Q: What does HSE06 hybrid DFT give for a neutral vacant Si site (Va(Si)) (site 1 of 14) in GeSi7 (#1) (32-atom supercell)?
A: The computed energy gap between occupied and unoccupied states is 0.000 eV.

Q: What does r²SCAN+D3(BJ)-ATM give for a sheet of Nb2WMo2S10?
A: The E_vac − E_F is 6.05 eV.

Q: What does r2SCAN meta-GGA give for Zr3Mn2Au (#123)?
A: The density of states within about 0.4 eV of the Fermi energy is 0.697 states/eV per atom.

Q: What does MACE-MPA-0 (machine-learned potential) give for a Ga-for-Sn substitution (Ga(Sn)) (4-fold site) in Ca2Rh4Sn3Sb (#21) (substitution level 1/9)?
A: The substitution energy is -0.38 eV.

Q: What does HSE06 hybrid DFT give for Sr4TaSbN2O6 (#38)?
A: The formation energy per atom is -2.27 eV/atom.

Task: estimate the PBEsol+DMFT result for a Fe-for-Ni substitution (Fe(Ni)) in CoPtNi2 (#123) (25% Fe substitution).
Answer: largest long-lived d-shell local moment in the paramagnetic state 2.606 μ_B and maximum instantaneous local moment of a d shell 2.840 μ_B

Task: estimate the r2SCAN meta-GGA result for Cd substituting for Ca (next to 3 Ca, 1 Mg and 12 Pd) in Ca3MgPd8 (R3m) (1 in 12).
Answer: length of lattice vector a 5.366 angstrom, cell parameter along the c axis 26.32 angstrom, mean dopant-site bond length (CN = 16) 3.150 angstrom and change in cell volume per atom -0.553 %

Task: estimate the HSE06 hybrid DFT result for Be2ZnSe3(010) surface (#9) (16.9 Å thick).
Answer: electron affinity (EA) 2.99 eV